| formula | space group | system | method | remark | result |
|---|---|---|---|---|---|
| individual Cu ad-atom on Cu(111) whose topmost layer has one in four atoms replaced by Cr | - | - | transition-state theory on r2SCAN+rVV10 with PBEsol's prefactor | not checked against measurements; the added element's arrangement is assumed | rate constant k_hop(25 °C) per path, easiest direction 86000 s⁻¹; rate constant k_hop(100 °C) per path, easiest direction 2.7e+06 s⁻¹; rate constant k_hop(250 °C) per path, easiest direction 1.3e+08 s⁻¹; rate constant k_hop(400 °C) per path, easiest direction 1.2e+09 s⁻¹ |
| NiAl | Pm-3m | Cu migration by the vacancy mechanism, on Ni's site, paired with a vacancy of Ni, rich limits set by the pure elements or spontaneous vacancies, ignoring other compounds | PBEsol on r2SCAN geometries | the same calculation in r2SCAN missed its lab check; an upper bound; diffusion in real samples may be far faster | diffusion activation energy at the equilibrium vacancy concentration under Ni-rich conditions 3.79 eV; diffusion activation energy at the equilibrium vacancy concentration under Al-rich conditions 2.67 eV |
| SiHI3 adsorbate on TaSi2(10-12), Si-terminated | - | - | detailed balance with unit sticking on optB88-vdW//rev-vdW-DF2 | the same calculation in rev-vdW-DF2 missed its lab check on binding energies | log10 k_des(200 °C) in s⁻¹ 9.4; log10 k_des(300 °C) in s⁻¹ 10.7; log10 k_des(400 °C) in s⁻¹ 11.6 |
| reaction Me-amd* + HI* → HMe-amd* + I* on Ni(111) | - | HMe-amd: N,N'-dimethylacetamidine, Me-amd: N,N'-dimethylacetamidinate | harmonic transition-state theory on RPBE//rev-vdW-DF2 | - | lg(kf/s⁻¹) at 200 °C, site-normalised, unit coverages 11.3; lg(kf/s⁻¹) at 300 °C, site-normalised, unit coverages 11.5; lg(kf/s⁻¹) at 400 °C, site-normalised, unit coverages 11.7; log10 of the reverse rate coefficient in s⁻¹ per surface site at 300 °C, for unit coverages of the reacting species 2.3 |
| Mo/Mo(110), single adatom at a close-packed step with alternating Mo and Ta edge atoms | - | - | transition-state theory on r2SCAN+rVV10 | this method missed its lab check on barriers; the slab's magnetism may be an artefact; the added element's arrangement is assumed | step-edge diffusion hop rate per path along the lower side of the step at 25 °C 5.5 s⁻¹; step-edge diffusion hop rate per path along the lower side of the step at 100 °C 1200 s⁻¹; step-edge diffusion hop rate per path along the lower side of the step at 250 °C 580000 s⁻¹; step-edge diffusion hop rate per path along the lower side of the step at 400 °C 1.8e+07 s⁻¹ |
| reaction Ru(acac)(CO)* → Ru(CO)* + acac* on Al-terminated RuAl(100) | - | acac: acetylacetonate | RPBE//rev-vdW-DF2 | the top lies below the separated reactants or products | intrinsic activation energy of the surface step, from the adsorbed reactant -0.12 eV |
| the gas-phase reaction ZnMe(NHMe) → ZnMe + NHMe | - | - | a collision-limit estimate on ωB97M(2)//PBE0-D3(BJ) | not checked against measurements | log10 of the upper limit to the high-pressure-limit rate constant (s⁻¹) at 200 °C -18.4; log10 of the upper limit to the high-pressure-limit rate constant (s⁻¹) at 300 °C -12.1; log10 of the upper limit to the high-pressure-limit rate constant (s⁻¹) at 400 °C -7.6 |
| H3PO4-induced splitting of Si(OSiH3)2F-OSiH3 (SiO2 model cluster) at its Si–O bond under aqueous conditions | - | associative attack at 1 molar etchant, with 3 more water molecules included explicitly | r2SCAN-D4/SMD//B3LYP-D4 | this method missed its lab check; in ωB97M-V/SMD it lies below a neighboring minimum, so is no barrier from that side | free energy of the hydrogen-transfer transition state TS2 with respect to the isolated reactants at 25 °C 45.8 kJ/mol; ΔG(separated reactants → Si-O cleavage TS3) at 25 °C 55.7 kJ/mol |
| Si30B8O72 model of borosilicate glass with four B for every 15 Si | - | reaction Si-O + H2O → Si-OH + H-O of one molecule with one Si-O bond, one typical bond, r = 1.63 Å, θ(Si–O–Si) = 140°, nearest neighbors of attacked Si: 4 O, of leaving O: 2 Si | r2SCAN+rVV10 | barely checked against measurements; the glass is a bond-switching model; probably about 0.2 eV too low, to judge by coupled cluster on molecules | relative TS energy ΔETS (w.r.t. the gas-phase reactant and guest-free glass) 1.26 eV; barrier to reaction from the molecule's energetically most favourable state beside the bond 1.75 eV |
| surface decomposition of AlHI2* to AlI2* + H* on the Al termination of θ-CuAl2(001) | - | - | RPBE//rev-vdW-DF2 | - | intrinsic activation energy of the surface step, from the adsorbed reactant 0.43 eV; transition-state energy relative to the gas-phase reactant -0.83 eV |
| glassy InGaZnO4 | - | O atom (neighbours Ga at 1.91 Å (which has 5 O), Zn at 2.01 Å (5 O), In at 2.08 Å (4 O); 2.61 Å from the defect) at an O vacancy (charge 0; the missing O was bonded to 2 In, 1 Ga and 1 Zn; nearest metals In at 1.8 Å, Zn at 1.9 Å, Ga at 2.2 Å, In at 2.7 Å and Zn at 3.2 Å) | HSE06 on r2SCAN geometries | such values missed their lab check; a learned potential made the glass | ¹⁷O C_Q 4.74 MHz; EFG tensor asymmetry 0.63 |
| amorphous multicomponent oxide with In, Ga and Zn cations in a mole ratio of 1:1:2 | - | Ga atom (bonded to 4 O; 3.52 Å from the defect) at interstitial H (charge +1; as a hydroxyl; nearest metals Zn at 2.3 Å, In at 2.6 Å, In at 2.8 Å, Ga at 2.8 Å and Zn at 3.3 Å) | r2SCAN meta-GGA | not checked against measurements; a learned potential made the glass; without the cell's charged background, about 0.2 eV higher per unit of positive charge; with the core hole its sign may differ | initial-state Ga 1s binding energy relative to the average for gallium in the defect-free film 0.41 eV; ΔEB(Ga 1s, initial state) with respect to the same site in the defect-free cell 0.07 eV |